CsAg2P (I41/amd)
functional: MACE-MPA-0 (machine-learned potential)
remark: doubtful: it relaxed to a cell whose proportions differ from the given one's by over 8%
energy of formation: -0.16 eV per atom

Al₃NiFe₂U₃ (P6̄2m, #189)
functional: LDA
remark: doubtful: it includes the strain energy of another functional's geometry
energy of formation: -0.21 eV per atom

U2NBiSe2 (P-4m2)
functional: SOGGA
remark: doubtful: it includes the strain energy of another functional's geometry
energy of formation: -0.26 eV per atom

Zn₂Pb₃SeTe₄ (R3m, #160)
functional: HSE06
remark: doubtful: it includes the strain energy of another functional's geometry
energy of formation: -0.38 eV per atom

WBaSe₃ (Pm3̄m, #221)
functional: AM05
energy of formation: -0.73 eV per atom

Ag₃Na₂FrSb₂ (R3̄m, #166)
functional: PET-MAD-S 1.6 (machine-learned potential)
energy of formation: -0.34 eV per atom

PtSnS₂Se₂ (Pm, #6)
functional: SG4
remark: doubtful: it includes the strain energy of another functional's geometry
energy of formation: -0.39 eV per atom

Cr2FePtNi2 (P4mm)
functional: LDA
remark: doubtful: it includes the strain energy of another functional's geometry
energy of formation: 0.02 eV per atom

In₃PdIrZr₃ (P6̄, #174)
functional: SevenNet-l3i5 (machine-learned potential)
energy of formation: -0.59 eV per atom

Sn₆SSeTe₄ (P3̄m1, #164)
functional: vdW-DF2
energy of formation: -0.37 eV per atom

V₃HfSiC₂ (Cmcm, #63)
functional: MACE-MPA-0 (machine-learned potential)
energy of formation: -0.59 eV per atom

PbSc₃O (Pm3̄m, #221)
functional: PBEsol
energy of formation: -1.49 eV per atom

BiI (F4̄3m, #216)
functional: rev-vdW-DF2
energy of formation: 0.38 eV per atom
expt.: BiI (C2/m): formation enthalpy -13.33 kcal/mol, or -0.289 eV/atom (298 K)

Pt₂HfSSe₅ (Cm, #8)
functional: rev-vdW-DF2
energy of formation: -0.71 eV per atom

CS₂ (P4₂/mnm, #136)
functional: rVV10
energy of formation: 0.14 eV per atom

InMnRh₂ (P4/mmm, #123)
functional: RPA@PBEsol
remark: doubtful: it includes the strain energy of another functional's geometry
energy of formation: -0.43 eV per atom